DFT results

clean Ru(0001), one impact of a neutral 5 eV H atom, incident along the normal, on a line that passes 0.77 Å from Ru at the top and 1.30 Å from Ru 2.0 Å below the top, slab at 0 K by r2SCAN molecular dynamics (remark: one trajectory, not a mean; leaves out the loss to the electrons, which may be larger) => largest depth attained by H along the inward normal from the uppermost host atom (negative above it) -0.60 Å, shortest distance reached between the projectile and any ruthenium atom 1.11 Å, energy of the most energetic Ru recoil in the target 0.10 eV